Simulation summary

PBEsol run on Ti2TaAl (#225) finished: formation energy = -0.18 eV per atom
MACE-MPA-0 (machine-learned potential) run on Hg2Pd3 (#12) finished: formation energy = -0.13 eV per atom